DFT results

triclinic Ag16GaAl15Te8Se24 [P1, triclinic] by HSEsol → E_f -0.66 eV per atom
cubic MoSI [F-43m, cubic] by r2SCAN+rVV10 → E_f -0.74 eV per atom
triclinic Na2UW2O10 [P-1, triclinic] by r2SCAN → E_f -2.61 eV per atom
monoclinic Mg5HgO6 [C2/m, monoclinic] by r2SCAN → E_f -2.45 eV per atom
SrAlSiH [P3m1] by r2SCAN → E_f -0.53 eV per atom
VTc [Pm-3m] by r2SCAN → E_f -0.45 eV per atom
rhombohedral Ta3MnFe8 [R3m, rhombohedral] by r2SCAN → E_f -0.10 eV per atom
IrSi2 [Fm-3m] by r2SCAN → E_f -0.53 eV per atom
Ta2S3 [P21/m] by r2SCAN → E_f -1.15 eV per atom
cubic Ca4TeS3 [Pm-3m, cubic] by r2SCAN → E_f -2.23 eV per atom
orthorhombic MoRhP [Pnma, orthorhombic] by r2SCAN → E_f -0.64 eV per atom
rhombohedral LiZr3Co8 [R3m, rhombohedral] by r2SCAN → E_f -0.15 eV per atom
trigonal ZrP2O6F2 [P-3m1, trigonal] by r2SCAN → E_f -2.96 eV per atom
monoclinic AgRhTe4 [P2/m, monoclinic] by r2SCAN → E_f -0.25 eV per atom
rhombohedral perovskite barium cerium oxide by r2SCAN → E_f -3.42 eV per atom [measured: BaCeO3 (perovskite, Pnma): formation enthalpy = -3.5002 eV/atom (powder, 298 K, solution calorimetry)]
MgCu5 [R32] by MS2 → E_f 0.00 eV per atom
fluorite-type MgF2 [Fm-3m] by r2SCAN → E_f -3.68 eV per atom [measured: MgF2 (P42/mnm): formation enthalpy = -1123.4 kJ/mol (298 K)]
trigonal Mg4Mo2O9 [P-3c1, trigonal], nonmagnetic calculation by HSE06 → E_f -2.35 eV per atom
rhombohedral Ag3BiTe4 [R3m, rhombohedral] by r2SCAN+rVV10 → E_f -0.02 eV per atom
orthorhombic SrCaSi [Pnma, orthorhombic] by r2SCAN → E_f -0.55 eV per atom
hexagonal Ca2PtO4 [P-62m, hexagonal] by HSE06 → E_f -1.99 eV per atom
monoclinic K7Al2Sb5 [P21/m, monoclinic] by r2SCAN+rVV10 → E_f -0.56 eV per atom
Y4NiRh3 [Pmmm] by r2SCAN → E_f -0.73 eV per atom
monoclinic Ba7Mn6O19 [C2/m, monoclinic] by r2SCAN → E_f -2.65 eV per atom
tetragonal Li2BaSiTe4 [I-42m, tetragonal] by HSE06+D3 → E_f -1.04 eV per atom
orthorhombic Sr5Bi2O2 [Ima2, orthorhombic] by r2SCAN → E_f -1.93 eV per atom
Zr3SiO [Cmcm] by PBEsol → E_f -1.62 eV per atom
Ba15Cu8MnO24 [P1] by r2SCAN+U → E_f -2.17 eV per atom
hexagonal NaEuHg6 [P-6m2, hexagonal] by r2SCAN → E_f -0.34 eV per atom
trigonal BaVTeO6 [P-31c, trigonal] by r2SCAN+U → E_f -2.24 eV per atom
rhombohedral Y2Nb2C3 [R-3m, rhombohedral] by r2SCAN → E_f -0.54 eV per atom
LaNi2AsN [Cmcm] by r2SCAN → E_f -0.83 eV per atom